Computed values

Mg2BiN (R-3m)
functional: r2SCAN
bulk modulus B: 76 GPa

YFe₂Ni (R-3m, #166)
functional: r2SCAN
bulk modulus B: 111 GPa